First-principles data

formula	theory	remark	Eth (thermochemical, 0 K) [eV]
gas-phase dissociative ionization e⁻ + W(CO)5(NMe3) → W(CO)5 + NMe3⁺ + 2 e⁻	PBE0-D3(BJ)//ωB97X-D3(BJ)	not checked against measurements	9.09
gas-phase dissociative ionization e⁻ + MnCp(CO)(OH2) → MnCp(CO) + H2O⁺ + 2 e⁻	r2SCAN-D4//ωB97X-D3(BJ)	not checked against measurements; a ground state's spin is unsure	12.57